Calculated properties

formula, space group, system, functional, substitution energy [eV]
A15 Mo3Al, Pm-3n, "Ga substituting for Al, 1 in 8", PET-OMAD-S (machine-learned potential), 0.16
SnGe₃Si₈, "P3m1, #156", "P substitutional on Si (site 4 of 8), 1 of 24 replaced", PET-OMat-S (machine-learned potential), 0.30